Task: estimate the transition-state theory on PBEsol with r2SCAN+rVV10's prefactor result for a single W adatom on one layer of pseudomorphic Mo on Ta(110) (remark: not checked against measurements; the added element's arrangement is assumed).
Answer: rate per path of hopping in the easiest direction (25 °C) 0.048 s⁻¹, rate per path of hopping in the easiest direction (100 °C) 22 s⁻¹, rate per path of hopping in the easiest direction (250 °C) 24000 s⁻¹ and rate per path of hopping in the easiest direction (400 °C) 1.1e+06 s⁻¹

Q: What does transition-state theory on PBEsol give for a single adsorbed tungsten atom on (0001)-oriented titanium strained 1.5% in biaxial tension (remark: not checked against measurements; functionals disagree on its spin; the prefactor is assumed, and may be tenfold off)?
A: The rate per path of hopping in the easiest direction (25 °C) is 1.1e+10 s⁻¹, the rate per path of hopping in the easiest direction (100 °C) is 4.9e+10 s⁻¹ and the rate per path of hopping in the easiest direction (250 °C) is 2.9e+11 s⁻¹.

Q: What does transition-state theory on PBEsol give for a single W adatom on Pt(111) under 1.5% of biaxial tension (remark: not checked against measurements)?
A: The rate per path of hopping in the easiest direction (25 °C) is 2600 s⁻¹, the rate per path of hopping in the easiest direction (100 °C) is 180000 s⁻¹, the rate per path of hopping in the easiest direction (250 °C) is 2.3e+07 s⁻¹ and the rate per path of hopping in the easiest direction (400 °C) is 3.4e+08 s⁻¹.

Task: estimate the transition-state theory on rev-vdW-DF2 result for a single Ni adatom on the diamond(111)–H surface at full termination, one H per top C site (remark: the same calculation in r2SCAN+rVV10 missed its lab check on barriers; it has partly or wholly broken a bond of the surface; the prefactor is assumed, and may be tenfold off).
Answer: rate per path of hopping in the easiest direction (25 °C) 0.0016 s⁻¹, rate per path of hopping in the easiest direction (100 °C) 2.7 s⁻¹, rate per path of hopping in the easiest direction (250 °C) 14000 s⁻¹ and rate per path of hopping in the easiest direction (400 °C) 1.8e+06 s⁻¹

Task: estimate the transition-state theory on r2SCAN+rVV10 with PBEsol's prefactor result for a single W adatom on a coherently strained Rh bilayer on a substrate of Ru(0001) (remark: not checked against measurements; the slab's magnetism may be an artefact; the added element's arrangement is assumed).
Answer: rate per path of hopping in the easiest direction (25 °C) 9800 s⁻¹, rate per path of hopping in the easiest direction (100 °C) 490000 s⁻¹, rate per path of hopping in the easiest direction (250 °C) 4.3e+07 s⁻¹ and rate per path of hopping in the easiest direction (400 °C) 5.2e+08 s⁻¹

Q: What does transition-state theory on r2SCAN+rVV10 give for a single germanium atom on the TiN(111) surface capped by a full NH monolayer at the lattice sites of the next nitrogen layer (remark: this method missed its lab check on barriers; an idealized termination)?
A: The rate per path of hopping in the easiest direction (25 °C) is 120 s⁻¹, the rate per path of hopping in the easiest direction (100 °C) is 16000 s⁻¹, the rate per path of hopping in the easiest direction (250 °C) is 4.3e+06 s⁻¹ and the rate per path of hopping in the easiest direction (400 °C) is 9.5e+07 s⁻¹.

Task: estimate the transition-state theory on PBEsol with r2SCAN+rVV10's prefactor result for a Mg adatom on Os(0001) (remark: the same calculation in r2SCAN+rVV10 missed its lab check on barriers).
Answer: rate per path of hopping in the easiest direction (25 °C) 7.2e+10 s⁻¹

Task: estimate the transition-state theory on RPBE with r2SCAN+rVV10's prefactor result for a single adsorbed ruthenium atom on (111)-oriented silver strained 3% in biaxial tension (remark: not checked against measurements; only a scale, as the barrier is under 3 kT).
Answer: rate per path of hopping in the easiest direction (25 °C) 7.8e+11 s⁻¹, rate per path of hopping in the easiest direction (100 °C) 9.1e+11 s⁻¹, rate per path of hopping in the easiest direction (250 °C) 1.1e+12 s⁻¹ and rate per path of hopping in the easiest direction (400 °C) 1.2e+12 s⁻¹